formula; space group; functional; shortest distance from Mg to its first shell of neighbours [Å]; longest distance from Mg to its first shell of neighbours [Å]
Ti5Mg2; C2/m; r²SCAN; 2.892; 3.040
MgHg₂STe₂; Cm; HSE; 2.430; 2.430
MgCuAgZn₆; Cm; r²SCAN; 2.719; 2.864
Mg₂Zn₂SiGeO₈; Cm; GGA-PBEsol; 1.965; 2.347